{"compound": "CuYCaSi", "space_group": "#216", "method": "HSE06", "formation energy from the elements [eV atom⁻¹]": -0.4}